According to PET-OMat-S (machine-learned potential), RhNaSe2 (R-3m, no. 166) has a bulk modulus K of 53 GPa.
According to PET-MAD-S 1.6 (machine-learned potential), Cu3V2Ti2 (P3m1, no. 156) has a bulk modulus K of 141 GPa.